Task: estimate the r2SCAN+SOC result for the (110) Ru₃RhAl₄ surface in P4/mmm, tetragonal (4.2 Å film) (remark: doubtful: it includes the strain energy of another functional's geometry).
Answer: surface formation energy 2.53 J m⁻²

Q: What does DFT (PBEsol) give for the (10-10) surface of Mg2PdGa3 in P63/mmc (13.6 Å film)?
A: The surface formation energy is 0.76 J m⁻².

Q: What does DFT (r2SCAN) give for the (100) BaAuIn₃ surface in I4mm, tetragonal (9.5 Å film)?
A: The surface formation energy is 0.69 J m⁻².

Task: estimate the OFR2 result for the (100) surface of Mg8Pd2Sn3 in Cmmm (13.0 Å film) (remark: doubtful: it includes the strain energy of another functional's geometry).
Answer: surface formation energy 0.59 J m⁻²

Q: What does HSE12 give for the (110) Zr₂Ti₂N₃ surface in C2/m, monoclinic (9.0 Å film) (remark: doubtful: it includes the strain energy of another functional's geometry)?
A: The surface formation energy is 2.55 J m⁻².

Q: What does hybrid DFT (HSE06) give for the (110) Ag₃Cu₂ surface in P4mm, tetragonal (4.0 Å film) (remark: doubtful: it includes the strain energy of another functional's geometry)?
A: The surface formation energy is 0.98 J m⁻².

Task: estimate the DFT (r2SCAN) result for the (100) surface of SrMg2Rh2 in P4/mbm (3.9 Å film).
Answer: surface formation energy 1.18 J m⁻²

Task: estimate the MEAM (force field) result for the (0001) VCo₃ surface in P6₃/mmc, hexagonal (6.0 Å film).
Answer: surface formation energy 2.14 J m⁻²

Q: What does DFT (PBEsol) give for the (100) Cr₃NAs surface in I4/mcm, tetragonal (5.3 Å film) (remark: doubtful: the cells may be in different spin or electronic states, so their differences needn't come from the stated change)?
A: The surface formation energy is 1.77 J m⁻².

Q: What does DFT (r2SCAN) give for the (010) Mg₄La₂IrRh surface in Amm2, orthorhombic (6.2 Å film)?
A: The surface formation energy is 0.99 J m⁻².

Task: estimate the PET-OMat-S (machine-learned potential) result for the (110) LiTiFePt surface in F4̄3m, cubic (4.2 Å film).
Answer: surface formation energy 1.51 J m⁻²

Q: What does DFT (r2SCAN) give for the (001) Au₂Ga₅ surface in C2/c, monoclinic (9.8 Å film)?
A: The surface formation energy is 0.49 J m⁻².

Task: estimate the PET-OMat-S (machine-learned potential) result for the (110) surface of Y4NbN5 in I4 (10.6 Å film).
Answer: surface formation energy 1.39 J m⁻²

Task: estimate the DFT (r2SCAN) result for the (100) surface of RhCo2 in P4/nmm (3.9 Å film) (remark: doubtful: it includes the strain energy of another functional's geometry).
Answer: surface formation energy 2.41 J m⁻²

Q: What does TM give for the (112̄0) chromium diboride surface in R3̄m, rhombohedral (8.7 Å film) (remark: doubtful: it includes the strain energy of another functional's geometry)?
A: The surface formation energy is 3.77 J m⁻².

Q: What does optPBE-vdW give for the (001) PdNi₄Cu₄ surface in I4/mmm, tetragonal (3.5 Å film) (remark: doubtful: it includes the strain energy of another functional's geometry)?
A: The surface formation energy is 1.82 J m⁻².